DFT results

Calculations on a Cl atom (bonded to Ge of the surface) of reacted SiH3Cl (split into SiH3 (on Ge) and Cl (on Ge)) on clean Ge(100)-p(2×2) with buckled dimers (surface concentration Γ = 0.78 nm⁻²) with r²SCAN+rVV10 (remark: other products may be lower) yield a bond length Cl-Ge (to the surface) of 2.20 Å and a height above the adsorbate-free surface's top heavy atom of 1.6 Å.